Calculations on a neutral indium vacancy defect (site 5 of 6) in ordered InP0.5Sb0.5 (space group P3m1) (36-atom simulation cell) with DFT-PBEsol (remark: doubtful) yield a net magnetic moment of the simulation cell (spin only) of 0.200 Bohr magnetons and a highest spin moment of any atom of 0.014 Bohr magnetons.